Calculated properties

* a free-standing (100) film of 6 cation layers cut from polar orthorhombic (Pca21) ZrO2, polar axis c, with 2 × (O added as a peroxide) on each face per 26 Å² cell: r2SCAN+rVV10 (remark: not checked against measurements) mean Bader charge of the cations in cation layer 1, counted inward from the surface and averaged over the two faces 2.61 e, mean Bader charge of the cations in cation layer 2, counted inward from the surface and averaged over the two faces 2.68 e, mean Bader charge of the cations in cation layer 3, counted inward from the surface and averaged over the two faces 2.68 e
* isolated slab with 8 metal-atom layers built from bulk ferroelectric Pca21 HfO₂ in the (001) orientation, polar along c, both faces bare and identified by their as-cleaved polarity: r2SCAN+rVV10 (remark: not checked against measurements; the film left that phase as it relaxed, and what it became depends on the search) mean cation Bader charge Q_B in cation layer 1 from the positively polarised surface 2.58 e, mean cation Bader charge Q_B in cation layer 2 from the positively polarised surface 2.65 e, mean cation Bader charge Q_B in cation layer 3 from the positively polarised surface 2.65 e, mean cation Bader charge Q_B in cation layer 4 from the positively polarised surface 2.65 e, mean cation Bader charge Q_B in cation layer 5 from the positively polarised surface 2.65 e, mean cation Bader charge Q_B in cation layer 6 from the positively polarised surface 2.65 e
* vacuum-separated Hf₀.₅Zr₀.₅O₂ (101) slab containing 5 cation planes and constructed from the tetragonal structure (space group P42/nmc), clean slab, Hf and Zr on alternating planes, indexed to a 3.6 × 3.6 × 5.2 Å bulk cell: r2SCAN+rVV10 (remark: not checked against measurements) mean Bader charge of the cations in cation layer 1, counted inward from the surface and averaged over the two faces 2.67 e, mean Bader charge of the cations in cation layer 2, counted inward from the surface and averaged over the two faces 2.69 e, mean Bader charge of the cations in cation layer 3, counted inward from the surface and averaged over the two faces 2.69 e